Relaxed structures from a DFT study of Ta substituting for Al at the Σ11 (113)[1-10] symmetric tilt grain boundary in L12 Al3Sc

They can include metastable forms and reference structures, such as a clean host or a free molecule. Learned potentials proposed many of the starting structures, and made any amorphous part.

A periodic cell (Al131Sc44Ta), relaxed in r2SCAN with the first 24 atoms held:
176
Lattice="11.5587 0 0 -2.8897 9.5839 0 0 0 27.6791" pbc="T T T"
Al 4.335 4.705 0
Al 10.114 4.705 0
Sc 1.445 4.833 0
Sc 7.224 4.833 0
Al 0.033 9.565 0
Al 2.856 9.565 0
Al 5.812 9.565 0
Al 8.636 9.565 0
Al -0.01 2.573 1.354
Al 2.9 2.573 1.354
Al 5.769 2.573 1.354
Al 8.679 2.573 1.354
Al 1.445 7.404 1.386
Al 7.224 7.404 1.386
Sc -1.445 7.397 1.471
Sc 4.335 7.397 1.471
Sc -1.445 7.397 26.208
Sc 4.335 7.397 26.208
Al -0.01 2.573 26.325
Al 2.9 2.573 26.325
Al 5.769 2.573 26.325
Al 8.679 2.573 26.325
Al 1.445 7.404 26.293
Al 7.224 7.404 26.293
Al 5.789 5.19 2.55
Al 8.662 5.19 2.549
Sc 4.334 0.412 2.612
Sc 10.114 0.412 2.614
Al 1.446 0.466 2.554
Al 7.225 0.466 2.556
Al 0.009 5.19 2.55
Al 2.883 5.19 2.55
Sc 1.446 3.047 3.831
Al 4.336 3.048 3.805
Sc 7.227 3.048 3.829
Al 10.115 3.049 3.807
Al 0.004 7.846 3.849
Al 2.888 7.846 3.849
Al 5.782 7.846 3.849
Al 8.667 7.846 3.85
Sc -1.443 5.661 5.03
Al 1.446 5.668 5.045
Sc 4.337 5.659 5.033
Al 7.227 5.667 5.045
Al 0.004 0.876 5.066
Al 2.888 0.876 5.065
Al 5.784 0.876 5.063
Al 8.666 0.876 5.065
Al 0 3.493 6.3
Al 2.893 3.491 6.293
Al 5.781 3.491 6.292
Al 8.672 3.493 6.3
Al -1.443 8.275 6.309
Sc 1.446 8.282 6.301
Al 4.337 8.277 6.307
Sc 7.226 8.28 6.299
Sc 1.45 1.313 7.533
Al 4.336 1.314 7.524
Sc 7.224 1.314 7.533
Al 10.116 1.313 7.526
Al -0.003 6.098 7.527
Al 2.893 6.097 7.524
Al 5.781 6.095 7.524
Al 8.674 6.097 7.526
Al 1.451 3.923 8.787
Sc 4.336 3.929 8.765
Al 7.222 3.924 8.786
Sc 10.116 3.929 8.794
Al 0.004 8.713 8.767
Al 2.888 8.716 8.764
Al 5.788 8.715 8.762
Al 8.668 8.711 8.766
Al -0.001 1.738 9.982
Al 8.675 1.739 9.982
Al 2.882 1.756 9.994
Al 5.79 1.757 9.991
Al -1.444 6.537 10.024
Sc 1.448 6.54 9.986
Al 4.337 6.533 10.01
Sc 7.224 6.537 9.989
Sc -1.447 9.171 11.216
Sc 4.34 9.176 11.206
Al 0.021 4.391 11.268
Al 2.931 4.404 11.335
Al 5.74 4.406 11.335
Al 8.654 4.392 11.27
Al 1.456 9.099 11.286
Al 7.217 9.097 11.3
Sc 4.337 2.145 12.384
Al 1.446 2.171 12.45
Sc 10.118 2.186 12.369
Al 7.231 2.166 12.452
Al 2.958 6.937 12.497
Al 5.718 6.939 12.498
Al 0 7.009 12.482
Al 8.67 7.008 12.484
Al 0.024 0 13.84
Sc 1.407 4.756 13.838
Ta 4.336 4.821 13.839
Sc 7.264 4.756 13.838
Al -1.444 4.88 13.837
Al -0.052 9.563 13.838
Al 2.941 9.553 13.839
Al 5.751 9.57 13.837
Al 1.436 2.168 15.224
Al 7.22 2.166 15.225
Al 2.957 6.937 15.181
Al 5.715 6.939 15.178
Al -0.004 7.008 15.195
Al 8.667 7.008 15.193
Sc 4.329 2.145 15.294
Sc 10.107 2.185 15.308
Al 2.926 4.405 16.342
Al 5.736 4.405 16.341
Al 0.018 4.39 16.408
Al 8.649 4.393 16.408
Al 1.452 9.098 16.39
Al 7.213 9.095 16.375
Sc -1.451 9.171 16.46
Sc 4.336 9.176 16.471
Al -0.007 1.738 17.693
Al 8.67 1.738 17.697
Al 2.878 1.756 17.684
Al 5.784 1.757 17.686
Al -1.447 6.536 17.653
Sc 1.444 6.539 17.691
Al 4.333 6.535 17.668
Sc 7.221 6.536 17.688
Al 1.446 3.923 18.891
Sc 4.331 3.929 18.912
Al 7.218 3.923 18.891
Sc 10.113 3.929 18.884
Al -0.002 8.712 18.91
Al 2.883 8.716 18.914
Al 5.782 8.713 18.915
Al 8.664 8.711 18.911
Sc 1.445 1.313 20.144
Sc 7.22 1.314 20.145
Al 4.332 1.314 20.155
Al 10.112 1.313 20.152
Al -0.008 6.097 20.15
Al 2.889 6.096 20.154
Al 5.777 6.095 20.154
Al 8.67 6.096 20.152
Al -0.004 3.493 21.378
Al 2.888 3.492 21.385
Al 5.776 3.491 21.386
Al 8.669 3.493 21.379
Al -1.448 8.275 21.368
Sc 1.441 8.281 21.377
Al 4.333 8.277 21.37
Sc 7.223 8.279 21.378
Al 0.002 0.875 22.612
Al 2.886 0.876 22.614
Al 5.782 0.876 22.615
Al 8.664 0.877 22.614
Sc -1.447 5.66 22.648
Al 1.442 5.667 22.634
Sc 4.332 5.66 22.646
Al 7.224 5.666 22.633
Sc 1.442 3.048 23.849
Sc 7.224 3.048 23.85
Al 0.001 7.847 23.828
Al 2.886 7.845 23.829
Al 5.779 7.846 23.829
Al 8.666 7.845 23.828
Al 4.333 3.047 23.874
Al 10.113 3.048 23.872
Sc 4.334 0.411 25.066
Sc 10.114 0.412 25.064
Al 1.445 0.467 25.125
Al 7.223 0.466 25.124
Al 0.007 5.189 25.128
Al 2.878 5.191 25.129
Al 5.787 5.188 25.129
Al 8.659 5.19 25.129

A periodic cell (Al131Sc44Ta), relaxed in r2SCAN with the first 24 atoms held:
176
Lattice="11.5587 0 0 -2.8897 9.5839 0 0 0 27.6791" pbc="T T T"
Al 4.335 4.705 0
Al 10.114 4.705 0
Sc 1.445 4.833 0
Sc 7.224 4.833 0
Al 0.033 9.565 0
Al 2.856 9.565 0
Al 5.812 9.565 0
Al 8.636 9.565 0
Al -0.01 2.573 1.354
Al 2.9 2.573 1.354
Al 5.769 2.573 1.354
Al 8.679 2.573 1.354
Al 1.445 7.404 1.386
Al 7.224 7.404 1.386
Sc -1.445 7.397 1.471
Sc 4.335 7.397 1.471
Sc -1.445 7.397 26.208
Sc 4.335 7.397 26.208
Al -0.01 2.573 26.325
Al 2.9 2.573 26.325
Al 5.769 2.573 26.325
Al 8.679 2.573 26.325
Al 1.445 7.404 26.293
Al 7.224 7.404 26.293
Sc 4.334 0.408 2.615
Sc 10.113 0.409 2.614
Al 1.445 0.462 2.561
Al 7.224 0.463 2.559
Al 0.008 5.187 2.554
Al 2.883 5.187 2.553
Al 5.787 5.187 2.553
Al 8.661 5.189 2.554
Sc 1.445 3.042 3.836
Al 4.336 3.042 3.811
Sc 7.224 3.044 3.833
Al 10.113 3.044 3.812
Al 0.002 7.84 3.854
Al 2.886 7.838 3.854
Al 5.783 7.839 3.853
Al 8.667 7.841 3.854
Sc -1.445 5.654 5.042
Sc 4.335 5.651 5.039
Al 0.003 0.869 5.07
Al 2.885 0.868 5.071
Al 5.78 0.868 5.068
Al 8.667 0.868 5.068
Al 1.445 5.658 5.053
Al 7.224 5.658 5.053
Al -0.001 3.48 6.309
Al 2.89 3.478 6.308
Al 5.779 3.482 6.301
Al 8.668 3.484 6.302
Al -1.445 8.265 6.315
Sc 1.443 8.271 6.309
Al 4.334 8.261 6.313
Sc 7.225 8.274 6.308
Sc 1.444 1.298 7.547
Al 4.327 1.301 7.536
Sc 7.224 1.295 7.533
Al 10.119 1.302 7.536
Al -0.002 6.08 7.539
Al 2.891 6.079 7.537
Al 5.777 6.08 7.532
Al 8.669 6.083 7.535
Al 1.444 3.902 8.8
Sc 4.33 3.906 8.795
Al 7.222 3.909 8.78
Sc 10.115 3.907 8.797
Al 0.008 8.708 8.778
Al 2.891 8.688 8.764
Al 5.775 8.691 8.763
Al 8.663 8.709 8.778
Al 5.77 1.719 9.973
Al 8.672 1.723 9.977
Al -1.44 6.497 10.031
Sc 1.447 6.515 10.003
Al 4.327 6.502 10.033
Sc 7.22 6.526 9.999
Al 0.055 1.753 10.078
Al 2.833 1.752 10.075
Sc -1.443 9.103 11.23
Sc 4.333 9.147 11.212
Al 0.063 4.297 11.325
Al 2.829 4.298 11.329
Al 5.776 4.384 11.271
Al 8.662 4.387 11.268
Al 1.454 9.085 11.274
Al 7.216 9.094 11.282
Sc 4.396 2.153 12.372
Al 7.222 2.173 12.408
Sc 10.046 2.171 12.375
Al -0.002 6.968 12.485
Al 2.91 6.967 12.475
Al 5.762 6.983 12.476
Al 8.663 6.981 12.489
Ta 1.44 2.082 12.674
Sc 7.223 4.738 13.827
Al -1.446 4.881 13.837
Al 4.334 4.879 13.824
Al 0.015 9.566 13.802
Al 2.942 9.57 13.844
Al 5.729 9.568 13.842
Al 8.649 9.563 13.803
Sc 1.446 4.789 13.907
Al 7.223 2.167 15.188
Al -0.008 7.042 15.187
Al 2.896 7.029 15.194
Al 5.775 7.011 15.183
Al 8.671 7.023 15.176
Sc 4.293 2.21 15.279
Sc 10.153 2.207 15.283
Al 1.444 2.313 15.368
Al -0.008 4.439 16.437
Al 2.895 4.441 16.435
Al 5.794 4.397 16.387
Al 8.656 4.397 16.39
Al 1.441 9.149 16.382
Al 7.226 9.137 16.369
Sc -1.448 9.207 16.439
Sc 4.335 9.178 16.462
Al -1.449 6.566 17.649
Al -0.004 1.77 17.697
Al 2.894 1.767 17.698
Al 5.776 1.761 17.668
Al 8.67 1.761 17.668
Sc 1.443 6.577 17.683
Al 4.338 6.556 17.655
Sc 7.225 6.557 17.669
Al 1.444 3.944 18.901
Sc 4.343 3.946 18.891
Al 7.224 3.937 18.881
Sc 10.105 3.949 18.891
Al 0 8.738 18.9
Al 2.885 8.732 18.909
Al 5.785 8.727 18.905
Al 8.665 8.734 18.896
Sc 1.444 1.323 20.146
Sc 7.225 1.322 20.132
Al -0.003 6.113 20.148
Al 5.779 6.112 20.144
Al 8.668 6.112 20.142
Al 4.337 1.33 20.155
Al 10.111 1.329 20.155
Al 2.892 6.113 20.151
Al -0.002 3.504 21.375
Al 2.89 3.504 21.376
Al 5.781 3.504 21.374
Al 8.667 3.504 21.375
Al -1.446 8.286 21.366
Sc 1.442 8.295 21.371
Al 4.335 8.285 21.364
Sc 7.225 8.293 21.368
Al 0.002 0.883 22.612
Al 2.887 0.883 22.612
Al 5.784 0.883 22.61
Al 8.665 0.882 22.609
Sc -1.447 5.669 22.639
Al 1.445 5.677 22.63
Sc 4.335 5.668 22.64
Al 7.224 5.676 22.629
Sc 1.445 3.053 23.843
Sc 7.224 3.054 23.843
Al 0.002 7.851 23.826
Al 2.888 7.851 23.826
Al 5.781 7.851 23.825
Al 8.667 7.85 23.826
Al 4.336 3.054 23.871
Al 10.112 3.054 23.87
Sc 4.335 0.414 25.064
Sc 10.113 0.414 25.063
Al 1.445 0.468 25.122
Al 7.224 0.469 25.12
Al 0.007 5.192 25.125
Al 2.881 5.193 25.126
Al 5.788 5.193 25.125
Al 8.66 5.194 25.126

A periodic cell (Al131Sc44Ta), relaxed in r2SCAN with the first 24 atoms held:
176
Lattice="11.5587 0 0 -2.8897 9.5839 0 0 0 27.6791" pbc="T T T"
Al 4.335 4.705 0
Al 10.114 4.705 0
Sc 1.445 4.833 0
Sc 7.224 4.833 0
Al 0.033 9.565 0
Al 2.856 9.565 0
Al 5.812 9.565 0
Al 8.636 9.565 0
Al -0.01 2.573 1.354
Al 2.9 2.573 1.354
Al 5.769 2.573 1.354
Al 8.679 2.573 1.354
Al 1.445 7.404 1.386
Al 7.224 7.404 1.386
Sc -1.445 7.397 1.471
Sc 4.335 7.397 1.471
Sc -1.445 7.397 26.208
Sc 4.335 7.397 26.208
Al -0.01 2.573 26.325
Al 2.9 2.573 26.325
Al 5.769 2.573 26.325
Al 8.679 2.573 26.325
Al 1.445 7.404 26.293
Al 7.224 7.404 26.293
Sc 4.334 0.414 2.613
Sc 10.114 0.414 2.615
Al 1.446 0.467 2.558
Al 7.224 0.467 2.56
Al 0.008 5.192 2.555
Al 2.883 5.192 2.555
Al 5.789 5.192 2.555
Al 8.661 5.193 2.554
Sc 1.446 3.051 3.833
Al 4.336 3.053 3.812
Sc 7.225 3.053 3.835
Al 10.115 3.054 3.81
Al 2.888 7.85 3.853
Al 0.003 7.85 3.853
Al 5.783 7.851 3.853
Al 8.666 7.851 3.853
Sc -1.446 5.671 5.043
Sc 4.339 5.671 5.044
Al 0.004 0.881 5.069
Al 2.889 0.882 5.066
Al 5.781 0.883 5.066
Al 8.667 0.882 5.07
Al 1.446 5.671 5.05
Al 7.225 5.675 5.051
Al -0.001 3.499 6.302
Al 2.894 3.498 6.3
Al 5.779 3.5 6.303
Al 8.672 3.501 6.305
Al -1.449 8.284 6.322
Sc 1.446 8.288 6.306
Al 4.341 8.282 6.324
Sc 7.225 8.293 6.309
Sc 1.447 1.317 7.528
Al 4.336 1.324 7.519
Sc 7.226 1.316 7.53
Al 10.115 1.329 7.531
Al 0.003 6.102 7.529
Al 2.889 6.097 7.531
Al 5.778 6.115 7.542
Al 8.672 6.12 7.54
Al 1.444 3.917 8.79
Sc 4.336 3.936 8.797
Al 7.229 3.915 8.793
Sc 10.115 3.95 8.789
Al -0.004 8.717 8.764
Al 2.895 8.717 8.765
Al 5.835 8.757 8.852
Al 8.616 8.758 8.852
Al -0.043 1.7 10.012
Al 8.716 1.698 10.012
Al 2.884 1.753 9.977
Al 5.791 1.753 9.976
Al -1.441 6.542 10.034
Sc 1.446 6.535 9.997
Al 4.333 6.535 10.042
Sc 7.225 6.521 10.009
Sc -1.387 9.168 11.235
Sc 4.278 9.169 11.232
Al 0.025 4.392 11.263
Al 2.889 4.394 11.281
Al 5.775 4.403 11.3
Al 8.659 4.4 11.284
Al 1.447 9.115 11.267
Ta 7.222 9.171 11.386
Al 1.463 2.189 12.427
Sc 4.341 2.18 12.366
Al 7.224 2.179 12.436
Sc 10.125 2.278 12.441
Al -0.002 6.994 12.488
Al 2.896 6.988 12.489
Al 5.792 7.024 12.483
Al 8.655 7.027 12.484
Al 2.862 0.018 13.841
Al 5.803 0.017 13.845
Sc 1.44 4.742 13.834
Al -1.449 4.91 13.844
Al 4.338 4.88 13.831
Al -2.868 9.554 13.826
Al 5.757 9.551 13.827
Sc 7.227 4.707 13.854
Al 1.429 2.164 15.199
Al 7.223 2.155 15.207
Al -0.006 6.994 15.193
Al 2.894 6.991 15.192
Al 5.765 6.963 15.208
Al 8.677 6.967 15.212
Sc 4.326 2.182 15.318
Sc 10.106 2.183 15.342
Al 0.005 4.382 16.4
Al 2.872 4.381 16.394
Al 5.785 4.376 16.395
Al 8.661 4.381 16.404
Al 1.442 9.103 16.39
Al 7.221 9.106 16.392
Sc -1.455 9.161 16.438
Sc 4.34 9.159 16.442
Al 4.331 6.523 17.647
Al 0.002 1.731 17.697
Al 2.88 1.728 17.692
Al 5.779 1.724 17.692
Al 8.662 1.725 17.7
Al -1.445 6.528 17.652
Sc 1.442 6.524 17.68
Sc 7.222 6.52 17.688
Al 1.441 3.91 18.891
Sc 4.332 3.913 18.876
Al 7.222 3.909 18.895
Sc 10.111 3.916 18.884
Al -0.002 8.7 18.901
Al 2.885 8.701 18.901
Al 5.779 8.7 18.906
Al 8.665 8.702 18.906
Sc 1.444 1.297 20.147
Al 4.332 1.304 20.147
Sc 7.222 1.296 20.146
Al -0.003 6.085 20.146
Al 2.888 6.082 20.145
Al 5.776 6.082 20.145
Al 8.668 6.085 20.147
Al 10.112 1.305 20.154
Al -0.002 3.484 21.376
Al 2.889 3.484 21.374
Al 5.776 3.483 21.374
Al 8.669 3.483 21.377
Al -1.446 8.264 21.365
Sc 1.444 8.27 21.37
Al 4.332 8.263 21.366
Sc 7.222 8.271 21.371
Al 0.002 0.867 22.611
Al 2.886 0.868 22.61
Al 5.781 0.867 22.609
Al 8.666 0.868 22.611
Sc -1.446 5.653 22.637
Al 1.444 5.659 22.63
Sc 4.333 5.653 22.637
Al 7.223 5.659 22.631
Sc 1.445 3.042 23.843
Sc 7.223 3.042 23.845
Al 0.002 7.839 23.826
Al 2.886 7.838 23.826
Al 5.781 7.839 23.826
Al 8.666 7.838 23.826
Al 4.334 3.045 23.869
Al 10.113 3.044 23.869
Sc 4.334 0.409 25.061
Sc 10.114 0.409 25.062
Al 1.445 0.464 25.122
Al 7.224 0.464 25.122
Al 0.009 5.187 25.124
Al 2.88 5.188 25.125
Al 5.787 5.186 25.125
Al 8.659 5.188 25.125

A periodic cell (Al131Sc44Ta), relaxed in r2SCAN with the first 24 atoms held:
176
Lattice="11.5587 0 0 -2.8897 9.5839 0 0 0 27.6791" pbc="T T T"
Al 4.335 4.705 0
Al 10.114 4.705 0
Sc 1.445 4.833 0
Sc 7.224 4.833 0
Al 0.033 9.565 0
Al 2.856 9.565 0
Al 5.812 9.565 0
Al 8.636 9.565 0
Al -0.01 2.573 1.354
Al 2.9 2.573 1.354
Al 5.769 2.573 1.354
Al 8.679 2.573 1.354
Al 1.445 7.404 1.386
Al 7.224 7.404 1.386
Sc -1.445 7.397 1.471
Sc 4.335 7.397 1.471
Sc -1.445 7.397 26.208
Sc 4.335 7.397 26.208
Al -0.01 2.573 26.325
Al 2.9 2.573 26.325
Al 5.769 2.573 26.325
Al 8.679 2.573 26.325
Al 1.445 7.404 26.293
Al 7.224 7.404 26.293
Sc 4.334 0.412 2.615
Sc 10.113 0.413 2.616
Al 1.445 0.464 2.558
Al 7.224 0.466 2.558
Al 0.008 5.19 2.554
Al 2.883 5.19 2.553
Al 5.788 5.189 2.554
Al 8.662 5.191 2.555
Sc 1.446 3.048 3.835
Al 4.337 3.048 3.81
Sc 7.226 3.048 3.834
Al 10.115 3.05 3.811
Al 0.001 7.845 3.853
Al 2.888 7.845 3.853
Al 5.782 7.844 3.854
Al 8.666 7.845 3.853
Sc -1.445 5.662 5.043
Al 1.445 5.667 5.049
Sc 4.334 5.66 5.038
Al 0.004 0.875 5.069
Al 2.886 0.874 5.067
Al 5.784 0.875 5.069
Al 8.666 0.874 5.07
Al 7.223 5.666 5.053
Al -0.001 3.495 6.301
Al 2.891 3.495 6.306
Al 5.78 3.492 6.304
Al 8.67 3.492 6.307
Al -1.445 8.275 6.315
Sc 1.444 8.281 6.305
Al 4.334 8.272 6.314
Sc 7.223 8.281 6.313
Sc 1.446 1.311 7.53
Al 4.334 1.315 7.526
Sc 7.226 1.302 7.539
Al 10.116 1.32 7.525
Al -0.001 6.098 7.536
Al 2.891 6.096 7.534
Al 5.777 6.091 7.532
Al 8.668 6.096 7.537
Al 1.445 3.926 8.783
Sc 4.334 3.926 8.801
Al 7.224 3.921 8.787
Sc 10.113 3.933 8.802
Al 0.004 8.715 8.77
Al 2.883 8.71 8.77
Al 5.782 8.708 8.776
Al 8.658 8.716 8.78
Al 5.785 1.741 9.988
Al 8.678 1.729 9.994
Al 0.01 1.755 9.974
Al 2.885 1.757 9.997
Al -1.455 6.532 10.041
Sc 1.443 6.542 10.011
Al 4.333 6.537 10.023
Sc 7.219 6.536 9.995
Sc -1.427 9.171 11.207
Sc 4.329 9.165 11.213
Al 0.021 4.392 11.282
Al 2.878 4.394 11.288
Al 5.793 4.393 11.278
Al 8.663 4.404 11.291
Al 1.456 9.13 11.29
Al 7.249 9.131 11.357
Sc 4.363 2.204 12.37
Sc 10.117 2.206 12.378
Al 1.441 2.155 12.467
Al 7.227 2.16 12.456
Al -0.014 7.019 12.487
Al 2.905 7.015 12.485
Al 5.774 7.001 12.482
Al 8.657 7.046 12.51
Al 5.85 0.01 13.839
Al 8.713 0.002 13.838
Al 2.855 0.072 13.838
Sc 7.205 4.714 13.838
Sc 1.436 4.791 13.839
Al -1.465 4.898 13.837
Al 4.326 4.879 13.837
Ta -2.85 9.582 13.84
Al 1.433 2.156 15.21
Al 7.22 2.16 15.221
Al -0.016 7.021 15.188
Al 2.904 7.016 15.193
Al 5.772 7.002 15.195
Al 8.654 7.049 15.167
Sc 4.356 2.206 15.307
Sc 10.11 2.208 15.3
Al 7.246 9.131 16.319
Al 0.019 4.392 16.395
Al 2.874 4.396 16.39
Al 5.79 4.394 16.399
Al 8.658 4.406 16.387
Al 1.454 9.132 16.386
Sc -1.429 9.173 16.469
Sc 4.325 9.166 16.465
Al -1.457 6.534 17.636
Al 5.78 1.743 17.688
Al 8.675 1.73 17.684
Al 0.007 1.758 17.703
Al 2.882 1.758 17.682
Sc 1.441 6.543 17.666
Al 4.33 6.539 17.655
Sc 7.216 6.537 17.682
Al 1.442 3.928 18.895
Sc 4.332 3.928 18.877
Al 7.221 3.924 18.891
Sc 10.111 3.935 18.876
Al 0.001 8.716 18.907
Al 2.879 8.712 18.908
Al 5.778 8.709 18.901
Al 8.653 8.718 18.897
Sc 1.443 1.313 20.148
Sc 7.223 1.305 20.139
Al -0.004 6.098 20.142
Al 2.889 6.097 20.144
Al 5.774 6.092 20.146
Al 8.665 6.096 20.141
Al 4.332 1.316 20.153
Al 10.114 1.322 20.154
Al -0.004 3.496 21.377
Al 2.888 3.495 21.372
Al 5.778 3.493 21.375
Al 8.667 3.494 21.371
Al -1.448 8.276 21.363
Sc 1.441 8.282 21.373
Al 4.332 8.273 21.364
Sc 7.221 8.281 21.366
Al 0.002 0.876 22.61
Al 2.886 0.875 22.612
Al 5.783 0.875 22.61
Al 8.665 0.876 22.609
Sc -1.448 5.662 22.635
Al 1.443 5.667 22.63
Sc 4.331 5.66 22.64
Al 7.221 5.667 22.625
Sc 1.445 3.048 23.843
Sc 7.224 3.048 23.844
Al 0 7.846 23.825
Al 2.886 7.845 23.826
Al 5.781 7.845 23.824
Al 8.665 7.845 23.826
Al 4.335 3.048 23.869
Al 10.114 3.05 23.868
Sc 4.334 0.411 25.064
Sc 10.113 0.413 25.062
Al 1.444 0.466 25.122
Al 7.224 0.466 25.122
Al 0.007 5.189 25.125
Al 2.88 5.191 25.125
Al 5.786 5.189 25.124
Al 8.66 5.191 25.124

A periodic cell (Al131Sc44Ta), relaxed in r2SCAN with the first 24 atoms held:
176
Lattice="11.5587 0 0 -2.8897 9.5839 0 0 0 27.6791" pbc="T T T"
Al 4.335 4.705 0
Al 10.114 4.705 0
Sc 1.445 4.833 0
Sc 7.224 4.833 0
Al 0.033 9.565 0
Al 2.856 9.565 0
Al 5.812 9.565 0
Al 8.636 9.565 0
Al -0.01 2.573 1.354
Al 2.9 2.573 1.354
Al 5.769 2.573 1.354
Al 8.679 2.573 1.354
Al 1.445 7.404 1.386
Al 7.224 7.404 1.386
Sc -1.445 7.397 1.471
Sc 4.335 7.397 1.471
Sc -1.445 7.397 26.208
Sc 4.335 7.397 26.208
Al -0.01 2.573 26.325
Al 2.9 2.573 26.325
Al 5.769 2.573 26.325
Al 8.679 2.573 26.325
Al 1.445 7.404 26.293
Al 7.224 7.404 26.293
Sc 4.332 0.414 2.613
Sc 10.115 0.413 2.612
Al 1.445 0.467 2.562
Al 7.223 0.469 2.559
Al 0.008 5.192 2.555
Al 2.881 5.193 2.55
Al 5.788 5.192 2.551
Al 8.662 5.193 2.556
Al 10.114 3.05 3.812
Sc 1.447 3.055 3.836
Al 4.335 3.053 3.807
Sc 7.223 3.055 3.836
Al 0.002 7.849 3.851
Al 2.886 7.848 3.852
Al 5.784 7.846 3.851
Al 8.667 7.848 3.851
Sc -1.443 5.663 5.041
Sc 4.335 5.666 5.032
Al 0.004 0.877 5.065
Al 2.886 0.877 5.068
Al 5.781 0.878 5.067
Al 8.666 0.878 5.066
Al 1.45 5.67 5.062
Al 7.22 5.671 5.06
Al -0.005 3.489 6.302
Al 2.888 3.507 6.304
Al 5.78 3.511 6.303
Al 8.676 3.493 6.3
Al -1.444 8.278 6.308
Sc 1.444 8.282 6.302
Al 4.336 8.278 6.315
Sc 7.226 8.285 6.301
Sc 1.446 1.312 7.535
Al 4.338 1.299 7.528
Sc 7.223 1.323 7.527
Al 10.111 1.309 7.531
Al 0.006 6.094 7.525
Al 8.661 6.093 7.525
Al 2.94 6.125 7.605
Al 5.729 6.126 7.605
Al 1.442 3.917 8.794
Sc 4.333 3.882 8.785
Al 7.227 3.923 8.791
Sc 10.114 3.929 8.799
Al 0.007 8.721 8.766
Al 2.933 8.659 8.791
Al 5.737 8.662 8.79
Al 8.661 8.722 8.767
Al 0.002 1.74 9.987
Al 2.876 1.744 10.001
Al 5.782 1.738 9.989
Al 8.677 1.735 9.976
Al -1.445 6.534 10.038
Sc 1.386 6.534 10.012
Sc 7.281 6.536 10.012
Ta 4.333 6.539 10.102
Sc -1.445 9.168 11.229
Al 0.008 4.38 11.301
Al 2.895 4.421 11.279
Al 5.772 4.426 11.281
Al 8.662 4.386 11.303
Al 1.445 9.114 11.289
Al 7.226 9.12 11.281
Sc 4.337 9.225 11.264
Al 1.445 2.186 12.443
Sc 4.334 2.164 12.381
Sc 10.115 2.177 12.375
Al 7.225 2.213 12.45
Al 0 7.006 12.51
Al 2.893 6.979 12.456
Al 5.776 6.985 12.456
Al 8.668 7.009 12.508
Al 5.801 0.015 13.849
Al 8.648 0.018 13.848
Al 4.333 4.859 13.845
Al 0.039 0.012 13.854
Al 2.844 0.009 13.854
Sc 1.43 4.735 13.863
Sc 7.237 4.747 13.866
Al -1.445 4.868 13.857
Al 1.442 2.165 15.217
Al 7.218 2.17 15.219
Al -0.017 7.006 15.204
Al 2.897 6.999 15.169
Al 5.767 7 15.17
Al 8.685 7.009 15.204
Sc 4.331 2.171 15.32
Sc 10.109 2.185 15.318
Al 0.008 4.385 16.402
Al 2.888 4.384 16.398
Al 5.777 4.385 16.398
Al 8.659 4.388 16.403
Al 1.443 9.11 16.398
Al 7.222 9.114 16.393
Sc -1.446 9.171 16.47
Sc 4.332 9.165 16.454
Al 4.333 6.527 17.642
Al -0.002 1.736 17.698
Al 2.885 1.737 17.698
Al 5.782 1.737 17.696
Al 8.663 1.735 17.698
Al -1.446 6.53 17.655
Sc 1.447 6.53 17.672
Sc 7.219 6.531 17.67
Al 1.443 3.917 18.897
Sc 4.333 3.922 18.891
Al 7.222 3.916 18.895
Sc 10.113 3.921 18.883
Al 0.001 8.703 18.913
Al 2.887 8.704 18.907
Al 5.779 8.704 18.906
Al 8.663 8.704 18.912
Sc 1.444 1.302 20.148
Sc 7.222 1.302 20.147
Al -0.003 6.088 20.147
Al 2.89 6.088 20.147
Al 5.776 6.089 20.145
Al 8.67 6.089 20.147
Al 4.334 1.309 20.158
Al 10.112 1.309 20.154
Al -0.003 3.488 21.378
Al 2.89 3.488 21.38
Al 5.777 3.489 21.379
Al 8.67 3.488 21.377
Al -1.446 8.266 21.367
Sc 1.444 8.274 21.375
Al 4.333 8.267 21.367
Sc 7.222 8.274 21.374
Al 0.002 0.871 22.613
Al 2.887 0.872 22.613
Al 5.782 0.87 22.612
Al 8.666 0.871 22.611
Sc -1.446 5.657 22.642
Al 1.443 5.661 22.63
Sc 4.334 5.657 22.643
Al 7.224 5.662 22.63
Sc 1.444 3.046 23.846
Sc 7.224 3.045 23.845
Al 0.002 7.842 23.827
Al 2.887 7.841 23.828
Al 5.782 7.842 23.828
Al 8.665 7.841 23.828
Al 4.333 3.046 23.872
Al 10.114 3.046 23.87
Sc 4.335 0.41 25.064
Sc 10.114 0.41 25.065
Al 1.445 0.467 25.125
Al 7.224 0.465 25.124
Al 0.009 5.188 25.126
Al 2.88 5.189 25.128
Al 5.787 5.188 25.128
Al 8.66 5.19 25.127
